Computed values

Calculations on monoclinic Sr2NiZn2 [C2/m, no. 12] with r²SCAN yield an elastic constant (C11) of 53.5 GPa, an elastic constant (C12) of 26.8 GPa, an elastic constant (C13) of 19.7 GPa, an elastic constant (C22) of 55.1 GPa, an elastic constant (C23) of 33.7 GPa and an elastic constant (C33) of 49.7 GPa.
With r2SCAN+rVV10, we obtain for tetragonal La4SbTe3 [I4/mmm, no. 139] an elastic constant (C11) of 153 GPa, an elastic constant (C12) of 14.2 GPa, an elastic constant (C13) of 13.8 GPa, an elastic constant (C33) of 150 GPa, an elastic constant (C44) of 15.0 GPa and an elastic constant (C66) of 15.2 GPa.